compound  system  functional  remark  result
AlMe2Cl adsorbed on a free monolayer of WSe2  coverage 0.66 per nm², intact  r²SCAN+rVV10  not checked against measurements  adsorption energy (against half a free [AlMe2Cl]2 molecule) 0.15 eV
polar orthorhombic (Pca21) ZrO2 with N on 3.12% of the anion sites and H on 3.12% of the anion sites  stress-free, Zr32O60N2H2 cell, single domain, axis 1 the long one and 3 along the polarization as counted from fluorite  DFT-HSE06  not checked against measurements  elastic constant C11 358 GPa; elastic constant C22 398 GPa; elastic constant C33 403 GPa; elastic constant C23 134 GPa; elastic constant C13 105 GPa; elastic constant C12 136 GPa
the gas-phase dissociation MoCl2(OMe) → MoCl2 + OCH3  -  CCSD(T)//ωB97X-D3(BJ)  not checked against measurements  bond dissociation energy at 0 K 3.94 eV
hydroxylated m-HfO₂(1̄11) with terminal and bridging OH coverages of 2.3 and 2.3 nm⁻²  surface O atom (bonded to Hf, and to Hf of the adsorbate; accepting an H bond from O; level with the adsorbate-free surface's top heavy atom) beside the adsorbed product of the step O-Hf(NEtMe)3* + H2O → O-Hf(NEtMe)2(OH)* + HNEtMe (earlier: Hf(NEtMe)4 binds at O-H and loses NEtMe as HNEtMe), coverage 0.76 per nm²  r²SCAN+rVV10  the product may have lower forms  bond length O-Hf 2.07 Å; bond length O-Hf (to the adsorbate) 1.90 Å; hydrogen-bond length from H to its acceptor (accepted from O) 1.91 Å
the gas-phase reaction Ti(NEtMe)4 + HF → TiF(NEtMe)3 + HNEtMe  -  PBE0-D3(BJ)  -  magnitude of the transition state's imaginary frequency 270 cm-1; F-H distance in the transition state (breaking bond) 1.145 Å; Ti-N distance in the transition state (breaking bond) 2.090 Å; N-H distance in the transition state (forming bond) 1.263 Å; Ti-F distance in the transition state (forming bond) 2.788 Å
gallium arsenide  N_As-Hᵢ pair, in its lowest form at each charge  DFT-r2SCAN  -  relaxation volume (charge +1, Fermi level at the valence band top) -8.5 Å³; relaxation volume (charge +1, Fermi level at the conduction band bottom) 9.2 Å³; slope of the formation energy with tensile biaxial strain in the (001) plane (charge +1, Fermi level at the valence band top) 44 meV/%; slope of the formation energy with tensile strain under uniaxial stress along [110] (charge +1, Fermi level at the valence band top, minimum over orientations) -15 meV/%; slope of the formation energy with tensile strain under uniaxial stress along [110] (charge +1, Fermi level at the valence band top, maximum over orientations) 59 meV/%
amorphous phase of InGaZnO₄  reaction In-O + H2O → In-OH + H-O of one molecule with one In-O bond, at one 2.19 Å bond picked as typical, with the attacked In bonded to 6 O, and the leaving O to 4 In at angles of 108°, 112° and 139° to the bond  PBE0-D3(BJ) on r²SCAN+rVV10 geometries  barely checked against measurements; a learned potential made the glass; other bonds change too; probably about 0.2 eV too low, to judge by coupled cluster on molecules; the search is unsure in glasses with a metal; includes the molecule's move from another atom, where it may react more easily; the attacked bond doesn't fully break  activation barrier (from the molecule's lowest state beside the bond) 0.91 eV
gas-phase Cl-loss channel [SeCl(NCO)]⁺ → [Se(NCO)]⁺ + Cl  -  ωB97M-V//ωB97X-D3(BJ)  not checked against measurements  dissociation energy at 0 K 2.53 eV
the gas-phase addition MoO2(acac)2 + HCl → MoO(acac)2(OH)Cl  acac: acetylacetonate  ωB97X-D3(BJ)  -  Hirshfeld charge on the Mo in the first reactant 0.93 e; H-Cl distance (reacting bond in the second reactant) 1.28 Å; H-Cl Mayer bond order (reacting bond in the second reactant) 0.99
gas-phase reaction Ta(CH3)3Cl2 → Ta(CH3)2Cl2 + CH3  -  rev-vdW-DF2//PBE0-D3(BJ)  not checked against measurements  reaction enthalpy at 298 K 256.8 kJ/mol
surface reaction N₂H₄(ads) → NH₂NH(ads) + H(ads) on Ru(0001) precovered with 1.3 ethylcyclopentadienyl groups per nm²  1.59 nm² cell  RPBE//rev-vdW-DF2  not checked against measurements  reaction energy (each species adsorbed separately) -0.43 eV
the reaction Mo((CH3)3CN)2(N(CH3)2)2* → Mo(CH3C(CH2)(CH3)N)((CH3)3CN)(N(CH3)2)2* + H* on Mo(110) precovered with 4.6 O per nm²  1.75 nm² cell  harmonic transition-state theory on RPBE//rev-vdW-DF2  may be too fast, as any rise to the separated fragments isn't counted; the reactant is unbound in this method, so this means little  log10 of the forward rate constant in s⁻¹ (200 °C) -0.6; log10 of the forward rate constant in s⁻¹ (300 °C) 1.7; log10 of the forward rate constant in s⁻¹ (400 °C) 3.3